Simulation summary

[r2SCAN] La3ScS6 (space group Pnnm): electronic dielectric constant = 7.09, ionic dielectric constant ε_ion = 13.6, refractive index n = 2.66, double refraction = 0.035, reflectivity below the band gap = 0.206, electronic contribution to the polarizability = 37.9 Å³ per formula unit
[r²SCAN+rVV10] Zn(AsF6)2 (space group P-1, No. 2): As–F nearest-neighbor distance = 1.68 Å, Zn–F nearest-neighbor distance = 2.03 Å
[r2SCAN] CoSi3P3 (space group P2_1, No. 4), at a temperature of 600 K: frequency at 50% cumulative lattice thermal conductivity for 100 nm grains = 120 cm-1, frequency at 90% cumulative lattice thermal conductivity for 100 nm grains = 209 cm-1
[r2SCAN] BiCu(PO4)2 (space group P2_1/m, No. 11): formation enthalpy = -1.8 eV per atom